trigonal TaZr2Se4Te2 in P3m1; HSE06+D3(BJ); formation energy from the elements -1.13 eV per atom
cubic PtMoHf2 in Fm-3m; HSE06; density of states N(E) averaged over approximately E_F ± 0.2 eV 0.221 states/eV per atom; average electron speed at the Fermi level 5.097 10⁵ m/s
tetragonal ZnBeSe2 in I-42d; HSE06; calculated energy band gap 3.64 eV
cubic CoMnZrGe in F-43m, -3% equibiaxial strain in (001); PBEsol; energy difference ΔE with respect to the unstrained lattice 27.77 meV atom⁻¹; mean in-plane stress (negative in compression) -11.09 GPa
orthorhombic SnInAgTa in Pmmm; WC (remark: doubtful: it includes the strain energy of another functional's geometry); formation energy from the elements 0.23 eV per atom
polar orthorhombic HfO2 in Pca21, shear strain of +1.2% between the [100] and [010] directions; r2SCAN; calculated energy band gap 4.94 eV [measured: unstrained HfO2 (phase not stated): band gap 5.5 eV (approximate)]
trigonal In3NPSb in P3m1; r2SCAN (remark: doubtful); basal-plane ρ_e-ph at 300 K 65.70 μΩ cm; 300 K lattice-scattering resistivity along c 233.1 μΩ cm; electron-phonon coupling constant λ 0.326; mean free path of electrons at 300 K 8.514 nm
trigonal VTe2 in P-3m1, shear strain of +1.2% between the [1-100] and [0001] directions; HSE06+D3(BJ) (remark: without LO-TO splitting); ω_max(Γ) 269 cm^-1
rhombohedral In2O3 in R-3, shear strain of +2.25% between the [11-20] and [1-100] directions; rev-vdW-DF2; calculated energy band gap 1.19 eV [measured: unstrained In2O3 (bixbyite, Ia-3): band gap 2.7 eV (indirect, from optical absorption, approximate)]
ScZr2Zn6 in P6/mmm; TM (remark: doubtful: the cell isn't fully relaxed); density of states N(E) averaged over approximately E_F ± 0.2 eV 0.682 states/eV per atom
orthorhombic Rh2W in Immm; HISS (remark: without LO-TO splitting); ω_max(Γ) 242 cm^-1
monoclinic Sn3HgPb2Se6 in C2/m, uniaxially strained by -2% along [010]; HSE06; calculated energy band gap 0.43 eV
tetragonal Al3Ir2Mn in P4/mmm; HSE06 (remark: doubtful: it relaxed to a cell whose proportions differ from the given one's by over 8%); elastic stiffness constant C13 108.7 GPa; elastic stiffness constant C33 136.1 GPa; elastic stiffness constant C44 119.3 GPa; largest atomic spin magnetic moment 3.688 μ_B; polycrystalline Poisson's ratio ν (Hill average) 0.228; speed of sound (longitudinal, polycrystalline) 5.143 km s⁻¹
HgSc4As4Se in R3m, +3% uniaxial strain along [11-20]; LDA; energy difference ΔE with respect to the unstrained lattice 1.069 meV atom⁻¹; uniaxial stress (tension positive) 0.334 GPa
PoTeSe4 in P2/m, +1.8% shear strain between [100] and [010]; PET-MAD-S 1.6+D3(BJ) (machine-learned potential) (remark: without LO-TO splitting); ω_max(Γ) 223 cm^-1
tetragonal ordered CdS0.25Se0.5Te0.25 in I-42m; PBEsol; formation energy from the elements -0.53 eV per atom
Fr2LuAgBr6 in Fm-3m, +1.5% uniaxial strain along [110]; rVV10; calculated smallest direct gap 3.080 eV
inverse spinel Fe3O4, uniaxially strained by -1.5% along [001]; HSE06; net magnetization 2.00 μ_B/atom [measured: unstrained Fe3O4 (Fd-3m): saturation moment per atom 0.586 μB (approximate)]
trigonal ordered ZrS0.5SeTe0.5 in P3m1; rVV10; bulk modulus B 33 GPa
Ba2SrCaO4 in P2/m, +5.4% shear strain between [100] and [010]; PBEsol; average ε_∞ 4.183; long-wavelength index of refraction (isotropic average) 2.045
orthorhombic ZrTaC2 in Pmmn; PBEsol; intrinsic resistivity at 300 K 17.8 μΩ cm
monoclinic PbZn2SrTeSe3 in Pm; r2SCAN; mean atomic volume 28.9 Å^3/atom
tetragonal CuCo2Nb in P4/mmm; HSE06 (remark: doubtful: a missing or small moment may come from starting with too little spin, or none; without LO-TO splitting); ω_max(Γ) 272 cm^-1
cubic VHf3N in Pm-3m; SevenNet-0 (machine-learned potential); mean atomic volume 17.9 Å^3/atom
cubic GaCuAgSc in F-43m; LDA (remark: doubtful: it includes the strain energy of another functional's geometry); formation energy from the elements -0.35 eV per atom
monoclinic Ti2La2O7 in C2/m; MACE-MPA-0+D3(BJ) (machine-learned potential); bulk modulus B 93 GPa
rhombohedral ordered Mg0.5Hg0.5O in R-3m, pressurized to 8 GPa; HSE06 (remark: doubtful: two programs disagree under PBEsol); minimum distance from Hg to its nearest neighbors 1.964 Å; longest Hg bond length in the first coordination shell 1.964 Å
tetragonal CoMgO2 in P4/mmm; BLYP (remark: not the ground state); net magnetization 0.54 μ_B/atom
wurtzite AlP in P63mc, pressurized to 1 GPa; DD-RSH-CAM; calculated energy band gap 2.74 eV [measured: AlP (zincblende, F-43m) at ambient pressure: band gap 2.49 eV (0 K, indirect)]
tetragonal GaCu2Rh in P4/mmm, uniaxially strained by +1% along [110]; r2SCAN; mean transverse strain ε_trans -0.286 %
monoclinic GeTiO4 in Cc, (100) in-plane biaxial strain of +2%, no out-of-plane cell relaxation; HSE12 (remark: without LO-TO splitting); ω_max(Γ) 1075 cm^-1
orthorhombic ThCa2S4 in Cmmm, uniaxially strained by -1.5% along [001]; PBEsol; energy difference ΔE with respect to the unstrained lattice 1.686 meV atom⁻¹; uniaxial stress (tension positive) -1.353 GPa